- wurtzite AlN with B on an Al site and O on an N site, paired, at the 180° domain wall on (11-20), armchair IDB, pair at (0.333, 0.667, 0) and (-0.333, 0.333, 0) of nonpolar parent cell, total charge +1, DW area 107 Å²/pair, moving DW kept flat: HSE06 on r2SCAN+rVV10 geometries (remark: not checked against measurements; uncorrected for its images' field, which can attract the wall) overall migration barrier of the domain wall past the defect in the easier direction 2.676 eV, E_a for domain-wall motion past the defect (overall, hard direction) 2.904 eV
- Ni2Al3 [P-3m1, No. 164], C_i, in equilibrium with CH4 and H2 at 1 bar each, compound phases excluded: DFT (r2SCAN) (remark: not checked against measurements) base-10 logarithm of the solid solubility of carbon at 100 °C in atoms per matrix atom -46.6, base-10 logarithm of the solid solubility of carbon at 400 °C in atoms per matrix atom -23.5, base-10 logarithm of the solid solubility of carbon at 800 °C in atoms per matrix atom -12.5
- amorphous In-Ga oxide (In:Ga = 3:1), O atom (bonded to 3 In; 3.41 Å from the defect) at an O vacancy (charge +2; the missing O was bonded to 3 In and 1 Ga; nearest metals Ga at 1.9 Å, In at 2.3 Å, In at 2.5 Å, In at 2.5 Å and In at 3.4 Å): HSE06 on r2SCAN geometries (remark: such values missed their lab check; a learned potential made the glass; includes a lasting rearrangement of the glass) ¹⁷O quadrupolar coupling constant C_Q 6.46 MHz
- HNMe2 adsorbed on a free monolayer of WSe2, molecularly adsorbed at 0.66 per nm²: HSE06-D3//r2SCAN+rVV10 (remark: not checked against measurements) energy of adsorption, negative when adsorption is favorable -0.48 eV
- crystalline InGaZnO4 (R3m) at a substitutional Zr doping level of 1.4×10²¹/cm³ (Zn-site fraction 11.1%), crystal with separate Ga and Zn layers, neutral dopants in a periodic supercell, undoped r2SCAN lattice parameters, without SOC: TASK on r2SCAN geometries (remark: not checked against measurements) penetration of the Fermi level into the conduction band of the impurity-free host with as many electrons in a uniform positive background 1.814 eV
- dissociation of adsorbed SiHCH3 into adsorbed SiCH3 and H on W(110): rev-vdW-DF2 (remark: not checked against measurements) reaction energy with each species adsorbed separately -0.43 eV
- aqueous [LaF5(H2O)]²⁻ ion, octahedrally coordinated, singlet spin state: ωB97M-V/SMD//B3LYP-D4 with 12 explicit outer waters Σq_IAO(outer H2O) -0.51 e
- amorphous In-Ga-Zn oxide (In:Ga:Zn = 4:2:3), O atom (bonded to 2 In and 1 Ga at 1.88 to 2.26 Å), defect-free, quenched sample 6: DFT (r2SCAN) (remark: such values missed their lab check; a learned potential made the glass) ¹⁷O quadrupolar coupling constant C_Q 3.40 MHz, asymmetry η_Q of the quadrupole coupling tensor 0.58
- ring-opening step C6(ring, ad) → C6(chain, ad) on the Al-terminated RuAl(100) slab, chain-C6: a chain of bare carbon atoms, ring-C6: a ring of bare carbon atoms: harmonic transition-state theory on rev-vdW-DF2 (remark: this method missed its lab check on barriers) log10 k_fwd (s⁻¹) at 200 °C 9.4, log10 k_fwd (s⁻¹) at 300 °C 10.1, log10 k_fwd (s⁻¹) at 400 °C 10.6, log10 k_r (s⁻¹) for the reverse reaction at 300 °C -5.3
- reactant-side complex (gas-phase oxidative addition, RhCl(PF3) + CH3CH2I → Rh(C2H5)ClI(PF3)), S = 1: ωB97M-V//ωB97X-D3(BJ) (remark: not checked against measurements) relative enthalpy ΔH at 298 K (isolated reactants taken as zero) -74.1 kJ/mol
- amorphous InGaZnO4 (cooled at 3 K/ps), Zn atom (with a share of the trapped electrons; neighbours O at 1.89 and 1.95 Å; nearest metal Ga at 2.34 Å; 2.74 Å from the defect) at interstitial H (charge -1; as a hydroxyl; nearest metals Ga at 2.4 Å, Zn at 2.5 Å, Ga at 2.5 Å, Zn at 2.7 Å and Zn at 2.8 Å): HSE06 ΔSCF on r2SCAN geometries (remark: not checked against measurements; a learned potential made the glass; it may ionize in a larger cell; metals trap two of the electrons, and in HSE06 such forms are almost never as stable as charge +1; includes a lasting rearrangement of the glass; without the cell's charged background, about 0.2 eV higher per unit of positive charge) Zn 2p binding energy relative to the average for zinc in the defect-free film -0.27 eV
- aqueous conversion of [Hf(SO3)(OH)2(H2O)3] (pentagonal bipyramidal, singlet, ligand bound by 2 O) to [Hf(SO3)(OH)2(H2O)2] (octahedral, singlet, ligand bound by 2 O), balanced by liquid water; ligand, in any protonation state: sulfite: ωB97M-V/SMD//B3LYP-D4 with no outer waters (remark: not checked against measurements) standard-state Gibbs free energy change (25 °C) -2.4 kJ/mol
- adsorbed cyclo[CH(SiI)CHCHCHCH] on the Si-terminated IrSi(011) surface (axes b < a < c): RPBE//rev-vdW-DF2 (remark: the same calculation in rev-vdW-DF2 missed its lab check) formation energy referenced to gas-phase HI, SiH4, CH4 and H2 4.98 eV
- Ga2O3 in the amorphous phase, Ga atom (neighbours O at 1.85, 1.88, 1.91, 1.97 and 2.02 Å; nearest metal Ga at 2.84 Å; 5.26 Å from the defect) at an O vacancy (charge +1; the missing O was bonded to 3 Ga; nearest metals Ga at 1.8 Å, Ga at 2.1 Å, Ga at 3.0 Å, Ga at 3.2 Å and Ga at 3.3 Å): LAK on r2SCAN geometries (remark: a learned potential made the glass; this form is never the stable one in HSE06) s contribution to the local spin moment in the PAW sphere 0.001 electrons, p-orbital spin population in the atom's PAW sphere 0.002 electrons, d component of the site-projected spin magnetisation (PAW sphere) 0.001 electrons
- non-crystalline In-Zn oxide of metal composition In:Zn = 1:1, mean spectrum of 8 random O atoms, defect-free quenched configuration #2, spectral broadening 1 eV, measured ZnO peak used as the energy calibration standard: r2SCAN with a full core hole (remark: such values missed their lab check; a learned potential made the glass) oxygen K-edge XAS onset (0.25 Mb cross-section threshold) 531.26 eV, centroid energy of the O K-edge absorption spectrum between 528 and 548 eV 538.14 eV, O K-edge XAS peak position (1st of 2 peaks) 533.3 eV, position of the 2nd of 2 oxygen K-edge absorption peaks 537.3 eV
- fully strained Si0.5Ge0.5(001)-(2×1) on the Si lattice, Cl-covered, in-plane strain −2.0%, reaction GeH4(g) + Cl* → H* + GeH3Cl(g) (exchange with a surface group; the two bonds swap partners) at a surface Si atom, 2.36 nm² slab cell: r2SCAN+rVV10 (remark: one random arrangement of the alloy) formed H-Si bond length in the final state (FS) 1.49 angstrom
- gaseous Hf(NH3), name: amminehafnium: r2SCAN-D4//ωB97X-D3(BJ) (remark: the singlet is spin-contaminated, so the true gap is probably about twice this) relative electronic energy of the singlet (triplet = 0) 0.22 eV
- the reaction SiClCH3* → SiCH3* + Cl* on Ni-terminated δ-Ni2Si(100) (axes b < a < c): rev-vdW-DF2 r(Si···Cl) of the scissile bond in the transition structure 2.77 angstrom, rigid-slab imaginary frequency at the first-order saddle point, given as a positive number 60 1/cm, q_ads(TS), net Bader charge 0.09 e, zero-point energy correction to the forward activation energy -0.02 eV
- the reaction CH3N* → CH2N* + H* on Ir(111): harmonic transition-state theory on rev-vdW-DF2 (remark: this method missed its lab check on barriers) log10 k_fwd (s⁻¹) at 200 °C 3.1, log10 k_fwd (s⁻¹) at 300 °C 4.8, log10 k_fwd (s⁻¹) at 400 °C 6.0, log₁₀(k_−1/s⁻¹), reverse step, per site with θ = 1 for each reacting adsorbate, T = 300 °C 5.5
- H2O/ZrN(100), clean surface, molecularly adsorbed at 0.73 per nm²: rev-vdW-DF2 (remark: the program warned about an electronic state) shortest O(adsorbate)-Zr(surface) bond length 2.43 angstrom
- third TS of OH⁻-induced Si–N bond scission in aqueous Si(NH2)2F-NHSiH3 (a molecular model of silicon nitride), 4 further explicit waters, etchant at 1 mol/L, associative path; at this point: Si-N breaks and H transfer: ωB97M-V/SMD//B3LYP-D4 Wiberg bond order between the central Si and the leaving N 0.20, IAO partial charge of the central Si 1.83 e, IAO charge on the leaving N -0.98 e
- β-Si3N4(0001) slab terminated by 6.0 NH2 and 6.0 NH per square nanometer of surface, surface N atom (bonded to H and Si, and to Ge of the adsorbate; accepting an H bond from N; 0.1 Å below the adsorbate-free surface's top heavy atom) beside intact adsorbed GeCl4, surface coverage 0.67 nm⁻²: HSE06 ΔSCF on r2SCAN+rVV10 geometries (remark: its lab check passed, but had no case like this; a bond of the surface opens) N 1s XPS peak position on a binding-energy scale zeroed at the adsorbate-free surface's vacuum level and calibrated with one measured line 401.33 eV, XPS chemical shift of N 1s from the substrate component 0.90 eV
- CpH adsorbed on Si-terminated HfSi(210) (axes b < c < a): detailed balance with unit sticking on r2SCAN+rVV10//rev-vdW-DF2 (remark: the same calculation in rev-vdW-DF2 missed its lab check on binding energies) log10 of the rate constant for desorption in s⁻¹ at 200 °C 5.1, log10 of the rate constant for desorption in s⁻¹ at 300 °C 7.3, log10 of the rate constant for desorption in s⁻¹ at 400 °C 8.8
- interface model 4 of SiO2 on Si(001), Si dangling bond (backed by three Si, a model of the Pb1 centre) near the interface, distance from interface 2 into the Si: 0.8 Å: HISS (remark: one site in one model; the same calculation in HSE06 failed its lab check) U_eff (q = 0) 1.35 eV
- amorphous Al2O3 film surface with an areal OH density of 7.2/nm², reaction O-H* + MoOCl4 → O-MoOCl3* + HCl at a full inhibitor layer of bis(dimethylamino)dimethylsilane (bound by SiMe2(NMe2)2 + H* → SiC4H12N* + C2H7N; 1.8 per nm²), less one molecule per cell,, 1.11 nm² supercell, gas pressure 10 Pa: transition-state theory on rev-vdW-DF2//r2SCAN+rVV10 (remark: not checked against measurements; one patch of a glass that a learned potential made; the slab has a lower form; with estimated vibrations) base-10 logarithm of the reactive sticking coefficient, 400 °C 0.0
- AlCl3/F-terminated TiN(111), the F filling every site of the would-be next N layer, molecularly adsorbed at 1.08 per nm²: vdW-DF2 (remark: an idealized termination; at best metastable, as a reacted form is lower in r2SCAN+rVV10) shortest Al(adsorbate)-F(surface) bond length 2.02 angstrom
- amorphous mixed oxide of indium, gallium and zinc in the atomic proportions 1:2:1, O atom (bonded to 1 In and 2 Ga; 2.90 Å from the defect) at interstitial H (charge +1; as a hydroxyl; nearest metals Ga at 2.3 Å, Zn at 2.4 Å, Ga at 2.5 Å, Zn at 2.7 Å and Ga at 2.9 Å): LAK on r2SCAN geometries (remark: such values missed their lab check; a learned potential made the glass) ¹⁷O quadrupolar coupling constant C_Q 4.19 MHz
- ordered PbZr0.5Ti0.5O3 [R3m, No. 160], As_i: DD-RSH-CAM (remark: the guest may have taken a host atom's site) nearest-neighbor As-Ti distance (charge state -3) 2.47 angstrom
- Ag in place of one Si atom 4.4 Å below the Co/Si-terminated CoSi(100) surface: rev-vdW-DF2 Ag height above the topmost atoms of the clean surface -4.37 angstrom, Δr(Ag) relative to the lattice site 0.03 angstrom, distance between Ag and the closest Co atom 2.50 angstrom, distance between Ag and the closest Si atom 2.68 angstrom, partial charge on Ag from Bader analysis -0.24 e, maximum host-atom displacement 0.24 angstrom
- molybdenum [Im-3m, No. 229], suspended (111)-oriented film, 1.82 nm in thickness,, at 300 K, for charge transport in the [10-1] direction in a slab of 20 atomic planes: DFT (r2SCAN) (remark: not checked against measurements) width-normalized ballistic conductance at ΔE_F = -0.2 eV 12.3 G₀/nm, width-normalized ballistic conductance at ΔE_F = -0.1 eV 8.63 G₀/nm, width-normalized ballistic conductance at ΔE_F = +0.1 eV 10.4 G₀/nm, width-normalized ballistic conductance at ΔE_F = +0.2 eV 10.8 G₀/nm
- (110) superlattice composed of the perovskites SrTiO3 and SrZrO3, period of 1 + 1 cation planes, relaxed to zero stress: DFT (LDA) (remark: not checked against measurements) ΔE vs. 0.5 SrTiO3 (perovskite) + 0.5 SrZrO3 (perovskite) 110.4 meV per formula unit
- SiO2 on 3C-SiC(001), C atom (bonded to 4 Si at 1.88 to 1.89 Å; 6.1 Å into the 3C-SiC from the interface) in a stack: r2SCAN ΔSCF on HSE06 geometries (remark: atoms' shifts narrowly missed their lab check; one small model of the interface) core-level C 1s binding-energy shift (relative to the mean line inside the 3C-SiC) 0.00 eV